DFT results

[r2SCAN+rVV10] a single Pt adatom at a B step (with a triangular microfacet) of Al(111) (remark: this method missed its lab check on metal adatoms; one such structure, met by chance): adsorption energy from the free atom, once it has entered or rearranged the surface = -7.851 eV
[r2SCAN+rVV10] single C atom adsorbed on monolayer 1T-ZrS2 (remark: not checked against measurements; one such structure, met by chance): adsorption energy from the free atom, once it has entered or rearranged the surface = -4.044 eV